crystal; case; functional; remark; result
a rearranged form of bare monoclinic HfO2(001), after adsorbing 8.5 HF per nm²; 1.05 nm² cell; r2SCAN+rVV10; "a rebuilt layer, which a real surface needn't reach; from a provisional projection"; "mean ICOHP of the intact back bonds to O before the modification (surface Hf bonded to 2 F of the added atoms) -5.44 eV; mean ICOHP of the intact back bonds to O after the modification (surface Hf bonded to 2 F of the added atoms) -4.37 eV"
low-quartz SiO2(0001), initially bare with surface Si-O-Si linkages, after 3.5 O per square nanometer are each substituted with 2 Cl; surface unit cell of 1.44 nm²; r2SCAN+rVV10; "a rebuilt layer, which a real surface needn't reach; from a provisional projection"; "mean ICOHP of the intact back bonds to O before the modification (surface Si bonded to 1 Cl of the added atoms) -9.12 eV; mean ICOHP of the intact back bonds to O after the modification (surface Si bonded to 1 Cl of the added atoms) -8.87 eV"